PW91 run on tetragonal PbVO3 finished: maximum site-projected spin moment = 0.897 μ_B
PBE+SOC run on lutetium copper silicide (LuCu2Si2) (I4/mmm), on the lattice of CaCu2Si2 finished: theoretical bandgap = 0.00 eV [experiment: unstrained LuCu2Si2 (I4/mmm): band gap = 0 eV (a metal, no gap)]
PET-OMat-S (machine-learned potential) run on Ta2WGe3 (Cmcm) finished: formation enthalpy = 0.32 eV atom⁻¹
PET-OMat-S (machine-learned potential) run on scandium gallium boride (ScGa3B3) (R3m) finished: formation enthalpy = 0.26 eV atom⁻¹
DFT-PBEsol run on TiSi3O8 (R3m), -3% uniaxial strain along [1-100] finished: length of lattice vector a = 5.279 Å, unit-cell edge length c = 27.13 Å, calculated density = 1.937 g/cm3, mean nearest-neighbour (NN) spacing = 1.625 Å, d_min(Ti–first shell) = 1.757 Å, first-shell Ti bond distance (max.) = 1.816 Å
PET-OMAD-S (machine-learned potential) run on stannite Cu2ZnSiTe4 finished: formation enthalpy = -0.13 eV atom⁻¹
DFT (LDA) run on Sn5GePb4 (Imm2) finished: average volume per atom = 34.6 A^3/atom
DFT-PBE run on lanthanum chromium oxide (La2CrO6) (I-42m), -1.5% biaxial strain in the (001) plane, other dimensions held finished: strain energy E_s = 5.475 meV atom⁻¹, avg. in-plane stress (+ = tension) = -3.421 GPa
DFT (LDA) run on Na2PbGeS4 (C2/m) finished: near-Fermi-level density of states (DOS, window half-width ≈ 0.2 eV) = 0.253 states/eV per atom
DFT (LDA) run on hafnium vanadium nitride (HfVN2) (P4/mmm), spins ferromagnetic (remark: doubtful) finished: maximum site-projected spin moment = 0.780 μ_B
DFT-PBEsol run on sodium lithium sulfide (NaLiS2) (P6_3/mmc) (remark: without LO-TO splitting) finished: highest-frequency Γ mode without LO–TO splitting = 479 cm-1
DFT-PBEsol run on Mn3Se2Te (P3m1) finished: net magnetic moment μ = 1.57 μB per atom
DFT-PBE run on CoRh intermetallic (P4/mmm), at 3 GPa finished: average volume per atom = 12.5 A^3/atom
DFT-PBEsol run on AuGaAl (F-43m) finished: formation enthalpy = -0.35 eV atom⁻¹
DFT-PBE run on As2O3, 2D slab finished: formation enthalpy = -0.99 eV atom⁻¹
MACE-MPA-0 (machine-learned potential) run on Zn4S2SeTe (Pmm2), -1% biaxial strain in the (010) plane finished: strain energy E_s = 1.516 meV atom⁻¹, avg. in-plane stress (+ = tension) = -1.048 GPa
PBE+U run on barium yttrium manganese oxide (Ba2YMn3O8) (P4/mmm) finished: formation enthalpy = -2.71 eV atom⁻¹
PBE+D3(BJ) run on VPtS2Se2 (C2/m) finished: net magnetic moment μ = 0.20 μB per atom
rSCAN run on hafnium rhenium selenide (HfReSe4) (P2/m) finished: theoretical bandgap = 0.00 eV
PET-MAD-S 1.6 (machine-learned potential) run on CdBeSSe (Pmm2) finished: average volume per atom = 20.8 A^3/atom
DFT-HSE06 run on HgSnSb2Te5 (P3m1), on the lattice of HgGeSb2Te5 finished: theoretical bandgap = 0.00 eV
PBE+D3(BJ) run on WReS2Se2 (P3m1) finished: near-Fermi-level density of states (DOS, window half-width ≈ 0.4 eV) = 0.405 states/eV per atom
r2SCAN+rVV10 run on Ti3Co3Ge2Si (P-6), +4.5% shear strain between [11-20] and [1-100] finished: near-Fermi-level density of states (DOS, window half-width ≈ 0.2 eV) = 0.693 states/eV per atom
PET-OMat-S (machine-learned potential) run on Pb2BiTaO6 (Amm2), +3% biaxial strain in the (100) plane finished: strain energy E_s = 5.157 meV atom⁻¹, avg. in-plane stress (+ = tension) = 1.428 GPa